First-principles data

YCuP (I41md); MACE-MPA-0 (machine-learned potential) (remark: without LO-TO splitting); highest Γ-point phonon frequency: 318 cm⁻¹
TiCr2S6 (C2/m); rVV10; formation enthalpy: -0.94 eV atom⁻¹
ordered Ag$_{2}$BiSbTe$_{0.5}$Se$_{3.5}$ (P1), middle pair; PET-OMAD-S+D3(BJ) (machine-learned potential); E$_{int}$ of the pair (< 0 for attraction): 0.027 eV
KBaSb (P63/mmc); DFT-LDA (remark: doubtful: it includes the strain energy of another functional's geometry); formation enthalpy: -0.85 eV atom⁻¹
Hg$_{5}$Mg$_{2}$Te$_{7}$ (Cm), neutral point defect $\mathrm{V_{Mg}}$ (site 2 of 2), 42-atom cell, from the pure elements; DFT-LDA (remark: doubtful); formation energy E$_{f}$: 3.26 eV
ZnCo$_{3}$ (P-6m2), (11-20) slab, 7.5 Å film; r2SCAN meta-GGA; theoretical electronic band gap: 0.00 eV
La$_{4}$Sr (I4/mmm), (110) slab, 7.8 Å film; HSE06 hybrid DFT; theoretical electronic band gap: 0.00 eV
AlN; TPSS; conduction-band effective mass: 0.29 m0